First-principles data

compound, symmetry, case, method, remark, result
reaction Co(EtCp)2* + H* → Co(EtCp)* + EtCpH* on Al/Co-terminated CoAl(110), -, EtCpH: 1-ethylcyclopentadiene, harmonic transition-state theory on RPBE//rev-vdW-DF2, DFT didn't follow the whole path, "log10 of the forward rate coefficient in s⁻¹ per surface site at 200 °C, for unit coverages of the reactants 0.6; log10 of the forward rate coefficient in s⁻¹ per surface site at 300 °C, for unit coverages of the reactants 2.8; log10 of the forward rate coefficient in s⁻¹ per surface site at 400 °C, for unit coverages of the reactants 4.4; log10 of the backward rate constant in site⁻¹ s⁻¹ at 300 °C and unit coverages -3.2"
KAu4Sn2, I-4c2, r2SCAN structure, LAK + Boltzmann transport with a constant mean free path, the same calculation in r2SCAN missed its lab check, "ordinary R_H at 295 K (H ∥ a, low-field limit, negative if electron-like) -3.53 ×10⁻¹⁰ m³/C; low-field ordinary Hall coeff. (295 K, B ∥ c, n-type negative) 9.64 ×10⁻¹⁰ m³/C; orientation-averaged normal Hall coefficient at 295 K (low field, negative for n-type conduction) 0.863 ×10⁻¹⁰ m³/C"
dissociation of adsorbed POF3 into adsorbed PF3 and O on Rh(111), -, -, r²SCAN+rVV10//rev-vdW-DF2, the same calculation in rev-vdW-DF2 missed its lab check; the slab's lower magnetic state isn't used, energy barrier for the surface reaction from the adsorbed initial state 0.17 eV; transition-state energy referenced to the vapour-phase reactant -0.53 eV
MoO2Cl2 adsorbed on bare bixbyite Y2O3(111), -, "coverage 0.52 per nm², reacted: split into MoO2Cl (on O and Y) and Cl (on Y), 1 Mo-Cl bond opened", HSE06-D3//r²SCAN+rVV10, not checked against measurements; other products may be lower, reactive adsorption energy from the gas (negative if exothermic) -4.48 eV
"bare Si(100), with buckled dimers (p(2×2))", -, "reaction InMe3 → InMe2* + Me* (dissociative adsorption), cell area 1.18 nm²", HSE06-D3(BJ)//r²SCAN+rVV10, "its k-points omit Γ, so the gap may be too wide", calculated pre-reaction bandgap of the thin slab with surface states included 0.80 eV; vacuum-aligned highest occupied eigenvalue of the initial slab -5.50 eV; energy of the slab's lowest unoccupied state relative to the vacuum level before reaction -4.70 eV; calculated band gap of the thin slab with adsorbed products (surface states included) 0.98 eV
"InGaZnO4 (amorphous, low density, 4.75 g/cm³)", -, "Ga atom (bonded to 4 O at 1.78 to 1.96 Å), sample 6, generated by quenching, no defect introduced", r²SCAN with semicore states, such values missed their lab check; a learned potential made the glass, C_Q(⁷¹Ga) -30.8 MHz
bare (110) face of RuAl, -, "surface Ru atom (bonded to 6 Al and 4 Ru, and to Si and I of the adsorbate; 0.2 Å above the adsorbate-free surface's top heavy atom) beside reacted SiH2I2 (split into SiH (on Ru), H (on Ru), I (on Ru) and I (on Al and Ru)), surface concentration Γ = 1.00 nm⁻²", PBEsol ΔSCF on r²SCAN+rVV10 geometries, "its lab check passed, but had no case like this; other products may be lower", binding energy offset of the ruthenium 3d5/2 photoemission peak from the substrate's own peak 0.39 eV
θ-CuAl2 with Sn substituted on Al sites at the (101)[010] symmetric tilt grain boundary, -, 1 solute atom per 0.92 nm², RPBE, not checked against measurements; a lower structure of the clean boundary exists, "Rice-Wang change in cleavage work per impurity atom (negative when embrittling), impurity left in place on cleavage -0.41 eV"
the aqueous cleavage of the Al-O bond of [Al(OH)3-OSi(OH)3]⁻ (a cluster model of a silicate of Al) by water, -, "3 further explicit waters, in pure water, hydrolysis", ωB97M-V/SMD//B3LYP-D4, "this method missed its lab check; the metal has fewer neighbors than in many solids, so may react far more easily than its film; the metal may hold too few waters; ωB97M-V's barriers on metals are below measured ones; forms with a further bridge, which can be much lower, were left out", "Gibbs free energy of activation ΔG‡ at 25 °C for the greatest climb from the reactants or any previously reached minimum 73.1 kJ mol⁻¹; log₁₀(k_TST/s⁻¹) per bond (pure H₂O, 25 °C) 0.0"
the gas-phase reaction InMe2(CF3) → InMe(CF3) + Me, -, -, CCSD(T)//PBE0-D3(BJ), not checked against measurements, BDE_298 267.6 kJ mol⁻¹
bare (100) face of TiN, -, "reaction [C5H7O2]* + Ru(C6H6)(chd) → [C5H7O2]Ru(C6H6)* + chd (Ru(C6H6)(chd) = (benzene)(1,3-cyclohexadiene)ruthenium) at a full inhibitor layer of acetylacetone (enol) (bound by Hacac → C5H7O2* + ½ H2; 3.4 per nm²), less one molecule per cell,, surface cell area 1.78 nm²", r²SCAN+rVV10, "not checked against measurements; a higher saddle may lie on the way; from a constrained structure, not a true saddle; its electronic state is in doubt", activation energy from the adsorbed state 3.12 eV
the 180° domain wall on (10-10) in wurtzite Al0.917Y0.083N, -, "the zigzag inversion boundary IDB*, one random arrangement of 216 sites", PBEsol on r²SCAN+rVV10 geometries, not checked against measurements, wall energy 180 mJ/m²; mean energy barrier for one-step propagation of a planar domain wall 481 mJ/m²
"initially bare diamond(100), with symmetric dimers (2×1), after adsorbing 11.9 F per nm²", -, "removal of one surface atom as CF(g), 1.01 nm² cell", rev-vdW-DF2//r²SCAN+rVV10, not checked against measurements; an upper bound; r2SCAN+rVV10's magnetism here may be an artefact, "removal energy at the easiest site found, with any ligands taken from the surface 8.51 eV"
adsorbed Ti(CH3CH(CH2)CH3)Br3 on the aluminum-terminated (110) surface of Al3Ti, -, -, r²SCAN+rVV10//rev-vdW-DF2, the same calculation in rev-vdW-DF2 missed its lab check, formation energy w.r.t. Ti(s) + HBr(g) + CH4(g) + H2(g) -3.38 eV
bare Cu(111), -, "tricarbonyl(trimethylenemethane)ruthenium adsorbed on a full inhibitor layer of benzenethiol (bound by PhSH → C6H5S* + ½ H2; 5.4 per nm²), 1.48 nm² cell, gas at 10 Pa", transition-state theory on optB88-vdW//r²SCAN+rVV10, not checked against measurements; with estimated vibrations, "log10 θ_mol,eq (fractional, non-reactive) at 250 °C -9.2"
cubic indium sesquioxide, -, "O_i-Ga_In complex, C1 geometry, q = +2", HSE06 at r²SCAN's lattice, -, ⟨d(O–O)⟩ over 2 O neighbors of the defect O 1.409 Å